Crystal & Space group & Functional & Result \\
\hline
RuHfCl₆ & P3̄1m, No. 162 & r2SCAN+rVV10 & crystal density 4.256 g/cm³; mean distance to the closest neighbouring atom 2.412 Å; unit-cell edge length c 5.833 Å; average nearest-neighbor distance at the 2-coordinate Cl site 2.430 Å \\
AlAg₃S₄ & Pmm2, No. 25 & r²SCAN & crystal density 4.567 g/cm³; mean distance to the closest neighbouring atom 2.346 Å \\
ReTiSe₂Te₂ & C2/m, No. 12 & r2SCAN+D3(BJ) & crystal density 7.697 g/cm³; mean distance to the closest neighbouring atom 2.570 Å; lattice parameter a 27.34 Å; lattice parameter b 3.447 Å; unit-cell edge length c 6.061 Å; β (conventional cell) 102.1 ° \\
Ga₂Hf₆Ge & P4/mmm, No. 123 & r²SCAN & crystal density 10.93 g/cm³; mean distance to the closest neighbouring atom 2.719 Å; lattice parameter a 4.840 Å; unit-cell edge length c 8.326 Å; average nearest-neighbor distance at the 6-coordinate Ge site 2.453 Å \\
Pb2SnSi3C6 & P1 & r²SCAN & crystal density 6.816 g/cm³; mean distance to the closest neighbouring atom 1.833 Å; lattice parameter a 5.758 Å; lattice parameter b 5.909 Å; unit-cell edge length c 6.047 Å; average nearest-neighbor distance at the 3-coordinate Pb site 2.355 Å \\
RuMn₄Hf₅ & P4/mmm, No. 123 & GGA-PBEsol & crystal density 13.05 g/cm³; mean distance to the closest neighbouring atom 2.707 Å; lattice parameter a 3.135 Å; unit-cell edge length c 15.70 Å; average first-shell bond length around the Hf site 2.817 Å \\
Co₈Nb & I4/mmm, No. 139 & r²SCAN & crystal density 9.067 g/cm³; mean distance to the closest neighbouring atom 2.431 Å; lattice parameter a 7.588 Å; unit-cell edge length c 3.590 Å; average nearest-neighbor distance at the 12-coordinate Nb site 2.593 Å \\
PbTm₃Si & Pm3̄m, No. 221 & GGA-PBEsol & crystal density 8.120 g/cm³; mean distance to the closest neighbouring atom 2.888 Å; lattice parameter a 5.334 Å; average nearest-neighbor distance at the 6-coordinate Si site 2.667 Å \\
Cd₂MgCaBa₂N₂As₂ & Cm, No. 8 & HSE & crystal density 5.583 g/cm³; mean distance to the closest neighbouring atom 2.445 Å; lattice parameter a 15.52 Å; lattice parameter b 4.055 Å; unit-cell edge length c 7.011 Å; β (conventional cell) 91.24 ° \\
BiIn₂Au & R3m, No. 160 & r²SCAN & crystal density 9.850 g/cm³; mean distance to the closest neighbouring atom 2.903 Å; lattice parameter a 4.345 Å; unit-cell edge length c 19.66 Å; average nearest-neighbor distance at the 7-coordinate Au site 2.886 Å \\
Y₂Ca₂O₄IBr & P4mm, No. 99 & HSE & crystal density 4.220 g/cm³; mean distance to the closest neighbouring atom 2.487 Å; lattice parameter a 4.012 Å; unit-cell edge length c 25.86 Å; average nearest-neighbor distance at the 4-coordinate Ca site 2.262 Å \\
Pb₄CdS₅ & I4/mmm, No. 139 & HSE & crystal density 7.087 g/cm³; mean distance to the closest neighbouring atom 2.719 Å; lattice parameter a 4.192 Å; unit-cell edge length c 29.37 Å; average nearest-neighbor distance at the 6-coordinate S site 2.957 Å \\